{"formula": "amorphous InGaZnO4 quenched at 3 K/ps", "case": "Zn atom (bonded to 4 O and 1 H; to 4 O without the defect; 1.84 Å from the defect) at an O vacancy holding one H (charge -1; as H on metal; the missing O was bonded to 2 Ga and 2 Zn; nearest metals Zn at 1.3 Å, Zn at 1.6 Å, Ga at 2.3 Å, In at 2.8 Å and Ga at 3.2 Å)", "xc": "HSE06 on r2SCAN geometries", "remark": "such values missed their lab check; a learned potential made the glass; it may ionize in a larger cell; metals trap two of the electrons, and in HSE06 such forms are almost never as stable as charge +1", "⁶⁷Zn quadrupole coupling constant (C_Q) [MHz]": -10.5}
{"formula": "Si0.5Ge0.5(100)(2×1) surface with one hydrogen atom bonded to each end of every dimer", "case": "Cl atom (bonded to Al; one of 3 alike) of intact adsorbed AlCl3, coverage 0.82 per nm²", "xc": "r2SCAN on r2SCAN+rVV10 geometries", "remark": "one random arrangement of the alloy", "ground-state partial charge on Cl from Bader analysis [e]": -0.80, "net Bader charge of the core-ionized chlorine atom, core-hole charge included [e]": 0.01, "Bader electron gain ΔN of the adsorbate in response to core ionization (overestimates the transferred charge)": 0.15, "spread of initial-state Cl 2p3/2 binding-energy shifts over like sites (maximum minus minimum) [eV]": 0.21}